Simulation summary

Crystal, Symmetry, Method, Result
K2EuF6, Immm, DFT-r2SCAN, formation enthalpy -3.2 eV per atom
Ga1 In1 La2 Zn2, P3m1, DFT-r2SCAN, main component Vzz of the EFG tensor at In 7.79 ×10²¹ V/m²; η of the EFG at In 0.00; magnitude of the In quadrupole coupling constant 145 MHz; highest nuclear quadrupole resonance frequency of indium 24.2 MHz; main component Vzz of the EFG tensor at Ga 3.43 ×10²¹ V/m²; η of the EFG at Ga 0.00
Ti2FeCu, Fm-3m, DFT-r2SCAN, bare plasma frequency ωpl 4.72 eV; Fermi velocity vF (rms) 4.12 ×10⁵ m/s; product of electrical resistivity ρ and carrier mean free path λ 9.99 ×10⁻¹⁶ Ω m²; current spin polarisation P -56 %
Eu1 Pd1 Si1, P2₁3, DFT-r2SCAN, bulk modulus B 81 GPa
Ag1 Cu1 Te3 Zr1, C2/m, r2SCAN+rVV10, linear pressure coefficient of Eg -64.8 meV/GPa; theoretical dE_g/d ln V 2.66 eV; theoretical derivative of the smallest direct gap with respect to ln V 2.23 eV; bulk modulus 41.1 GPa
Ga4 Pd1 Ru2, I4/mmm, DFT-r2SCAN, main component Vzz of the EFG tensor at Ru 4.60 ×10²¹ V/m²; η of the EFG at Ru 0.65; magnitude of the Ru quadrupole coupling constant 51.2 MHz; highest nuclear quadrupole resonance frequency of ruthenium 14.4 MHz; main component Vzz of the EFG tensor at Pd 10.8 ×10²¹ V/m²; η of the EFG at Pd 0.00
Cr2 Se6 Ta1, C2/m, r2SCAN+rVV10, bulk modulus B 37 GPa
Ca2 Hf1 O6 V1, C2/m, r2SCAN+U, density-of-states mass of conduction electrons 2.6 mₑ; conduction band effective density of states Nc at 300 K 1.1e+20 per cm³; separation between the lowest conduction band and the next one of the same spin 0.13 eV; mh* 10 mₑ; DOS effective mass m*_DOS (holes) 19 mₑ; valence band effective density of states Nv at 300 K 2.1e+21 per cm³
Ca3SnI8, R-3m, r2SCAN+rVV10 shifted to the HSE06 gap, long-wavelength index of refraction 2.13; electronic part of the relative permittivity (εel) 4.55; real refractive index (589 nm) 2.26; zero-frequency electronic birefringence Δn(0) 0.037; Δn(589 nm) 0.055; Vd 11
Co1 Fe1 P2 Zr1, I4̄m2, DFT-r2SCAN, C_abs/V of a small sphere in water (400–700 nm) 14 μm²/μm³; C_abs/V of a small sphere in water (700–1350 nm) 5.1 μm²/μm³
Ag1 C2 Li1, P6̄m2, r2SCAN shifted to the HSE06 gap, long-wavelength index of refraction 2.06; electronic part of the relative permittivity (εel) 4.25; real refractive index (589 nm) 2.18; zero-frequency electronic birefringence Δn(0) 0.382; Δn(589 nm) 0.389; threshold energy for direct absorption of 1 per micrometer 3.31 eV
Ga2 Pd4 Sc1 Y1, P6̄m2, DFT-r2SCAN, C_abs/V of a small sphere in water (400–700 nm) 22 μm²/μm³; C_abs/V of a small sphere in water (700–1350 nm) 5.6 μm²/μm³
Ir1 Mn2 Te6, P3̄1m, r2SCAN+rVV10, avg. Bader charge (Mn) 0.83 e; avg. Bader charge (Ir) -0.33 e; avg. Bader charge (Te) -0.22 e
In8 Pd1 Sn2, C2/m, DFT-r2SCAN, C_abs/V of a small sphere in water (400–700 nm) 7.1 μm²/μm³; C_abs/V of a small sphere in water (700–1350 nm) 2.0 μm²/μm³
I6 In2 Tl1 Y1, R3, r2SCAN+rVV10, avg. Bader charge (Tl) 0.62 e; avg. Bader charge (Y) 1.97 e; avg. Bader charge (In) 0.66 e; avg. Bader charge (I) -0.65 e
Fe1 O8 P2 Te1, P1̄, r2SCAN+U, Te 5p orbital occupancy per atom 1.8; VBM-referenced center of mass of the occupied Te 5p partial DOS -6.97 eV; O 2p orbital occupancy per atom 4.9; VBM-referenced center of mass of the occupied O 2p partial DOS -4.69 eV
Cu2FeGeS4, I-42m, DFT-r2SCAN, theoretical VBM–CBM gap 0.8 eV
Ba3 O9 Ta2 V1, P3̄m1, r2SCAN+U, B/G 1.54; longitudinal sound velocity 5.97 km s⁻¹; shear wave velocity 3.52 km s⁻¹; Debye velocity 3.90 km s⁻¹; θD 485 K; minimum lattice thermal conductivity κ_min 1.3 W m⁻¹ K⁻¹
C₅H₇BClNO₂, Pc, r2SCAN+rVV10, mean C Bader volume 10.9 Å³; mean H Bader volume 4.2 Å³; mean B Bader volume 1.9 Å³; mean O Bader volume 18.3 Å³; mean N Bader volume 13.5 Å³; mean Cl Bader volume 32.8 Å³
Bi1 Ga1 Mn2 S6, P2₁/m, DFT-r2SCAN, D(EF) with spin-orbit interaction 0.30 per eV per atom
Ba₅CmO₆, C2/m, DFT-r2SCAN, Ba 5p orbital occupancy per atom 5.8; occupied Ba 5p band center relative to the Fermi level -14.03 eV; number of electrons in occupied 6d states per curium atom 1.3; Cm 6d band centre vs. EF (occupied states) -4.47 eV; number of electrons in occupied 5f states per curium atom 7.1; Cm 5f band centre vs. EF (occupied states) -3.44 eV
chalcopyrite BeSnAs₂, -, DFT-r2SCAN, shear modulus μ 46.6 GPa; Young's modulus 114 GPa; Poisson's ratio (μ) 0.22; mass per unit volume 5.18 g/cm3; bulk modulus 67.9 GPa; elastic anisotropy index Aᵁ 0.36
C13H17ClN2O3S, P-1, r2SCAN+rVV10, magnitude of the Cl quadrupole coupling constant 64.7 MHz; highest nuclear quadrupole resonance frequency of chlorine 32.4 MHz
chromium trifluoride (CrF₃), Pnma, r2SCAN+U, volume 12 Å^3/atom